Computed values

Zn4SnSiO8 (I-4), neutral O interstitial, 28-atom cell, from the pure elements
functional: MACE-MPA-0 (machine-learned potential)
ΔE_f: 1.58 eV

cubic double perovskite Ba2NaOsO6, Cs-on-Ba substitution, 1 in 8
functional: PET-OMat-S (machine-learned potential)
substitution energy: 3.08 eV

hexagonal CaPd5 (P6/mmm), Cd-on-Ca substitution, 1 in 6
functional: GGA-PBEsol
substitution energy: 2.32 eV

In2GaAs3 (P3m1), (11-20) surface, 6.3 Å film
functional: GGA-PBEsol
electron affinity (EA): 4.65 eV

rhombohedral Sc2InAlO6 (R3), neutral Al vacancy, 40-atom cell
functional: GGA-PBEsol
calculated largest gap near E_F: 3.676 eV
calculated energy gap between occupied and unoccupied states: 0.000 eV

HfSiO4 (F-43m)
functional: PBE0@PBE
calculated band gap E_g: 7.15 eV
measured: HfSiO4 (amorphous): band gap 6.0 eV

orthorhombic La3SeS2 (Immm)
functional: GGA-PBE
D(E) averaged from about 0.4 eV below to about 0.4 eV above E_F: 0.575 states/eV per atom
direction-averaged ω_p: 5.078 eV
(ρλ)_avg over directions: 12.79 10⁻¹⁶ Ω m²
ΔH_mix relative to LaS (Fm-3m) and LaSe (Fm-3m): 8.586 meV atom⁻¹

(0001)-oriented trigonal Ni2Ga3 surface (P-3m1), 9.8 Å film
functional: GGA-PBEsol
remark: doubtful: it includes the strain energy of another functional's geometry
γ_surf: 1.60 J/m^2

orthorhombic BaCaAu2Si2 (Pmm2)
functional: GGA-PBEsol
unit cell dimension a: 4.249 Å
lattice parameter b: 4.594 Å
c lattice constant: 7.422 Å

orthorhombic Sn3ZnO4 (Pmm2), two-dimensional crystal, 2 layers
functional: PBE+D3(BJ)
remark: doubtful
IP: 4.64 eV

orthorhombic SiGe3O8 (Immm), neutral O vacancy (site 1 of 3), 36-atom cell, from the pure elements
functional: WC
remark: doubtful: it includes the strain energy of another functional's geometry
ΔE_f: 4.39 eV

cubic LaSc3 (Pm-3m)
functional: DFT-LDA
D(E) averaged from about 0.4 eV below to about 0.4 eV above E_F: 1.607 states/eV per atom
VRH shear modulus G: 14.32 GPa
E_VRH: 39.14 GPa
mixing energy relative to La and Sc in the Fm-3m structure: 59.26 meV atom⁻¹
ν_H: 0.367

rucklidgeite (PbBi2Te4)
functional: rev-vdW-DF2
formation energy: -0.27 eV/atom
measured: formation enthalpy -0.2495 eV/atom (298 K)

(010)-oriented monoclinic Al2InGa2P3As2 surface (Cm), 8.0 Å film
functional: HSE06@PBE
calculated band gap E_g: 1.98 eV

rhombohedral KO3Br (R3m)
functional: r2SCAN meta-GGA
unit cell dimension a: 5.953 Å
c lattice constant: 8.268 Å
ρ: 3.279 g/cm3
⟨d_NN⟩: 1.907 Å
minimum atomic pair distance r_min: 1.665 Å
measured: a = 6.015, c = 8.142 Å (KBrO3 type), density 3.27 g/cm³ (hexagonal, 298 K)

orthorhombic Ge5Si9 (Imm2)
functional: GGA-PBEsol
formation energy: 0.01 eV/atom